[r2SCAN+U] MnCrO3(OH) in Cc: largest local moment = 2.77 μ_B, saturation magnetization = 1.18 T, lowest energy among non-FM spin configurations, referenced to FM = 6.2 meV per magnetic atom
[DFT-PBE] cubic Ti3Sb in Fm-3m, #225: largest local moment = 0.27 μ_B, saturation magnetization = 0.09 T, magnitude of the spin polarization at the Fermi level = 42 %, lowest energy among non-FM spin configurations, referenced to FM = 3.3 meV per magnetic atom
[DFT-PBE] rhombohedral Lu2Fe3Co in R-3m, #166: largest local moment = 2.14 μ_B, saturation magnetization = 0.83 T, magnitude of the spin polarization at the Fermi level = 17 %, lowest energy among non-FM spin configurations, referenced to FM = 98 meV per magnetic atom
[DFT-PBEsol] hexagonal Zr2Fe3Ni9P7 in P-6, #174: largest local moment = 1.64 μ_B, saturation magnetization = 0.00 T, magnitude of the spin polarization at the Fermi level = 0.0 %, lowest energy among non-FM spin configurations, referenced to FM = -15 meV per magnetic atom
[r2SCAN+rVV10] tetragonal Zr2Mn4BeN2 in I4mm, #107: largest local moment = 3.76 μ_B, saturation magnetization = 0.03 T, magnitude of the spin polarization at the Fermi level = 6 %
[r2SCAN+U] monoclinic La3DyFe4O12 in Pm, #6 (remark: 4f moments left out): largest local moment = 3.93 μ_B, saturation magnetization = 0.00 T, lowest energy among non-FM spin configurations, referenced to FM = -228 meV per magnetic atom
[r2SCAN+U] orthorhombic Fe3VO6 in Pna2_1, #33: largest local moment = 3.87 μ_B, saturation magnetization = 0.33 T, lowest energy among non-FM spin configurations, referenced to FM = -192.4 meV per magnetic atom
[DFT-r2SCAN] trigonal MnS in P3m1, #156: largest local moment = 4.14 μ_B, saturation magnetization = 0.00 T, lowest energy among non-FM spin configurations, referenced to FM = -184 meV per magnetic atom; vs experiment: MnS (α, Fm-3m): ordered moment 5 μB (for Mn, low temperature, neutron diffraction)
[r2SCAN+U+rVV10] MoSbCl8 in P2: largest local moment = 1.88 μ_B, saturation magnetization = 0.00 T, lowest energy among non-FM spin configurations, referenced to FM = -19 meV per magnetic atom
[DFT-PBE] trigonal K4Fe4O7Cl2 in P-3, #147: largest local moment = 3.18 μ_B, saturation magnetization = 0.00 T, lowest energy among non-FM spin configurations, referenced to FM = -641 meV per magnetic atom
[r2SCAN+U] rhombohedral Ra2FeRuO6 in R3m, #160: largest local moment = 3.90 μ_B, saturation magnetization = 0.00 T, lowest energy among non-FM spin configurations, referenced to FM = -61 meV per magnetic atom
[DFT-r2SCAN] cubic Ta3Mn8Al5 in Pm-3m, #221: largest local moment = 3.16 μ_B, saturation magnetization = 1.07 T, magnitude of the spin polarization at the Fermi level = 19 %, lowest energy among non-FM spin configurations, referenced to FM = 93 meV per magnetic atom